When Zn3AuBa (space group I4mm, tetragonal) is calculated with PBEsol, the ΔE_f is -0.33 eV/atom.